Simulation summary

formula & space group & system & method & remark & isotropic ²⁹Si hyperfine coupling a [MHz] & axial ²⁹Si hyperfine coupling b (A∥ = a + 2b) [MHz] \\
\hline
diamond cubic silicon & Fd$\bar{3}$m, cubic & pair made of aluminum at a substitutional site and an iron interstitial, charge +1, spin 2, about Cs symmetry, nucleus: Si with 4 Si at 2.34 to 2.36 Å, 4.81 Å from the atom with the most spin, mean of 2 alike & HSE06 hybrid DFT & the isotropic part lacks core polarization & -3.65 & -1.32 \\
3C-silicon carbide & - & carbon interstitial, 3C polytype, charge +1, spin 1/2, about D2 symmetry, nucleus: Si with 4 C at 1.83 to 1.87 Å, 1.83 Å from the atom with the most spin, mean of 4 alike & r²SCAN on HSE06 geometries & the isotropic part lacks core polarization & -53.5 & -4.52 \\
α-quartz silica & - & pair made of germanium incorporated on the silicon sublattice and phosphorus incorporated on the silicon sublattice, charge 0, spin 1/2, about C1 symmetry, nucleus: Si with 4 O at 1.60 to 1.62 Å, 3.19 Å from the atom with the most spin & PBEsol on HSE06 geometries & this charge is never the stable one; the isotropic part lacks core polarization & -37.4 & -1.83 \\
beta-silicon nitride & - & tantalum interstitial, charge 0, spin 1/2, about S6 symmetry, nucleus: Si with 4 N at 1.73 to 1.74 Å, 5.76 Å from the atom with the most spin, mean of 6 alike & r²SCAN on HSE06 geometries & the isotropic part lacks core polarization & 0.61 & -0.09 \\